NaPO3 [R-3c] by MACE-MPA-0+D3(BJ) (machine-learned potential) => formation enthalpy -1.90 eV/atom [expt.: NaPO3 (phase not stated): formation enthalpy -288.6 kcal/mol, or -2.503 eV/atom (298 K)]